| formula | method | density of states within about 0.4 eV of the Fermi level [states/eV per atom] |
|---|---|---|
| CrB-type yttrium monosilicide | r²SCAN+SOC | 0.493 |